Computed values

## Zr$_{3}$Ti$_{2}$S$_{10}$ in C2/m, free-standing 2D crystal, number of layers: 2
DFT (LDA) results
conduction band minimum below the vacuum level: 5.9 eV

## BaZn$_{2}$Sb$_{2}$ (010) in Pnma, d$_{slab}$ = 9.0 Å
hybrid DFT (HSE06) results
conduction band minimum below the vacuum level: 2.7 eV

## YNiO$_{3}$ (001) in Pnma, d$_{slab}$ = 5.1 Å
DFT (LDA) results
conduction band minimum below the vacuum level: 5.6 eV

## Ga4AlSb5 in I-4, (100) surface, 9.7 Å film
WC results
conduction band minimum below the vacuum level: 4.1 eV